Within RPBE//rev-vdW-DF2, Al(dmap)I2 adsorbed on Al/Cu-terminated η2-CuAl(001) (axes b < c < a) (dmap: 1-dimethylamino-2-propoxide) (remark: the same calculation in rev-vdW-DF2 missed its lab check; some starts fell apart, so it may be short-lived) is found to have an adsorption energy ΔE_ads (exothermic negative) of -0.72 eV and a formation energy referenced to solid Al and gaseous CH4, H2O, NH3, HI and H2 of 1.65 eV.
Within ωB97M-V//r2SCAN+rVV10, CO adsorbed on bare amorphous Al2O3 (coverage 0.90 per nm², intact) (remark: not checked against measurements; one small patch, and a learned potential made the glass) is found to have an adsorbate binding energy Eb (more negative = stronger binding) of -0.48 eV.
Within RPBE//rev-vdW-DF2, Ni(tmeda)Cl2 adsorbed on Al/Ni-terminated NiAl(110) precovered with 5.5 C2H5 per nm² (1.64 nm² cell, tmeda: tetramethylethylenediamine) (remark: the same calculation in rev-vdW-DF2 missed its lab check on clean surfaces; the layer has a lower arrangement that the search missed; the search may have missed a lower arrangement of the layer; may be bound too weakly, as this method favours another spin) is found to have an adsorption energy ΔE_ads (exothermic negative) of 1.48 eV and a change in adsorption energy relative to the clean surface (positive = weaker binding) of 1.56 eV.
NO on (CH3)3CN/Mo(110) at a precoverage of 2.9 (CH3)3CN/nm² (1.75 nm² cell) was studied in optB88-vdW//rev-vdW-DF2 (remark: the same calculation in rev-vdW-DF2 missed its lab check on clean surfaces), where its adsorption energy ΔE_ads (exothermic negative) equals -3.77 eV.
Within r2SCAN+rVV10//rev-vdW-DF2, dmbd adsorbed on Al/Ru-terminated RuAl(110) (dmbd: 2,3-dimethylbutadiene) (remark: the same calculation in rev-vdW-DF2 missed its lab check; the slab's lower magnetic state isn't used) is found to have an adsorption energy ΔE_ads (exothermic negative) of -2.45 eV and a reaction energy of formation from gaseous CH4 and gaseous H2 of 4.07 eV.
Within rev-vdW-DF2, SiH2Cl2 on clean RuO2(110) (coverage 0.85 per nm², intact) (remark: the same calculation in r2SCAN+rVV10 missed its lab check; at best metastable, as a reacted form is lower in r2SCAN+rVV10) is found to have an adsorbate binding energy Eb (more negative = stronger binding) of -1.22 eV.
HBr adsorbed on zinc-blende ZnS(110), with one H2S for each top Zn, a third of them split into SH and H (coverage 0.82 per nm², intact) was studied in rev-vdW-DF2//r2SCAN+rVV10 (remark: not checked against measurements; at best metastable, as a reacted form is lower in r2SCAN+rVV10), where its adsorbate binding energy Eb (more negative = stronger binding) equals -0.36 eV.
Ru(Me-amd)2(CO)2 adsorbed on Ru(10-15) precovered with 10.6 B per nm² (1.69 nm² cell, Me-amd: N,N'-dimethylacetamidinate) was studied in optB88-vdW//rev-vdW-DF2 (remark: the same calculation in rev-vdW-DF2 missed its lab check on clean surfaces; the surface itself rearranges; a bond is so stretched that an adsorbate may be little more than its pieces; the search may have missed a lower arrangement of the layer), where its adsorption energy ΔE_ads (exothermic negative) equals -3.34 eV.
HNMe2 adsorbed on α-cristobalite SiO2(101) with 4.9 Si-H per nm² (coverage 0.61 per nm², intact) was studied in HSE06-D3//r2SCAN+rVV10 (remark: not checked against measurements), where its adsorbate binding energy Eb (more negative = stronger binding) equals -0.41 eV.
SiH3(NiPr2) on clean In0.5Ga0.5As(110) (coverage 0.69 per nm², intact) was studied in HSE06-D3//r2SCAN+rVV10 (remark: the same calculation in r2SCAN+rVV10 missed its lab check; the alloy is an ordered stand-in), where its adsorbate binding energy Eb (more negative = stronger binding) equals -1.00 eV.
Within r2SCAN+rVV10//rev-vdW-DF2, Ti(CH3)Cl3 adsorbed on Al-terminated Al3Ti(110) (remark: the same calculation in rev-vdW-DF2 missed its lab check) is found to have an adsorption energy ΔE_ads (exothermic negative) of -2.34 eV and an energy of formation from Ti(s), CH4(g), HCl(g) and H2(g) of -5.49 eV.
Within rev-vdW-DF2, CH3 adsorbed on Al/Co-terminated CoAl(110) precovered with 17.6 Co per nm² (0.91 nm² cell) (remark: this method missed its lab check on clean surfaces) is found to have an adsorption energy ΔE_ads (exothermic negative) of -2.45 eV and a change in adsorption energy relative to the clean surface (positive = weaker binding) of -0.14 eV.